First-principles data

Task: estimate the rev-vdW-DF2 result for the reaction N2O* → N2* + O* on Mo(110) precovered with 10.7 O per nm² (1.12 nm² cell) (remark: this method missed its lab check on clean surfaces' barriers; the layer rearranges into a higher form than its reference, and a lower one may exist; an adsorbed state may be short-lived; it may split as it lands; the layer has a lower arrangement that the search missed).
Answer: activation barrier from the adsorbed reactant 0.11 eV

Q: What does rev-vdW-DF2 give for the reaction CH3CH(CH3)OH* → CH3C(CH3)OH* + H* on Ir(111) precovered with 2.9 CH2CHCH2 per nm² (1.03 nm² cell) (remark: this method missed its lab check on clean surfaces' barriers; the layer rearranges into a higher form than its reference, and a lower one may exist)?
A: The activation barrier from the adsorbed reactant is 1.08 eV, the energy of the transition state relative to the gas-phase reactant is 0.49 eV and the energy of the transition state less that on the clean surface, both relative to the gas is 0.55 eV.

Task: estimate the r²SCAN+rVV10//rev-vdW-DF2 result for CH3OH* → CH2OH* + H* on Ru(0001) precovered with 1.3 cod nm⁻² (1.59 nm² cell, cod: 1,5-cyclooctadiene) (remark: the same calculation in rev-vdW-DF2 missed its lab check on clean surfaces' barriers).
Answer: activation barrier from the adsorbed reactant 0.79 eV and reverse activation barrier from the separately adsorbed products 1.15 eV

Task: estimate the optB88-vdW//rev-vdW-DF2 result for the dissociation of adsorbed RuCl(CO)2 into adsorbed Ru(CO)2 and Cl on the Al/Ru-terminated RuAl(110) surface (remark: the same calculation in rev-vdW-DF2 missed its lab check).
Answer: activation barrier from the adsorbed reactant 0.37 eV

Q: What does RPBE//rev-vdW-DF2 give for the Cl-elimination step cyclo[C(CH2CH3)(SiCl)CHCHCHCH]* → cyclo[C(CH2CH3)(Si)CHCHCHCH]* + Cl* on a CoSi2(110) slab with Co/Si termination?
A: The activation barrier from the adsorbed reactant is 0.40 eV.

Task: estimate the rev-vdW-DF2 result for transfer of the Cp ring from adsorbed Al(CH3CH(CH2)CH3)2(Cp) to the Al-terminated Ni2Al3(10-11) surface, leaving Al(CH3CH(CH2)CH3)2* (remark: this method missed its lab check; an adsorbate's ring lies on the surface, and has nearly left its metal).
Answer: activation barrier from the adsorbed reactant 0.24 eV

Q: What does r²SCAN+rVV10//rev-vdW-DF2 give for CCHCHCHCC* → CCHCHCHC* + C* on Rh(100) (remark: the same calculation in rev-vdW-DF2 missed its lab check)?
A: The activation barrier from the adsorbed reactant is 1.14 eV.

Q: What does rev-vdW-DF2 give for the reaction Al(iPr-amd)I2* → Al(iPr-amd)I* + I* on Al/Cu-terminated θ-CuAl2(101) (iPr-amd: N,N'-diisopropylacetamidinate) (remark: this method missed its lab check)?
A: The activation barrier from the adsorbed reactant is 0.10 eV and the energy of the transition state relative to the gas-phase reactant is -1.25 eV.